DFT results

Within r²SCAN, a neutral As-on-Ga antisite defect (As_Ga) (site 4 of 4) in InGa4NAs4 (Cm) (30-atom cell) (remark: doubtful: the k-mesh, or the interpolation on it, may be too coarse) is found to have a largest shift of a host atom of 0.118 Å.

Nb2W2O11 (R-3m) was studied in HSE06+D3, where its theoretical band gap equals 3.7 eV.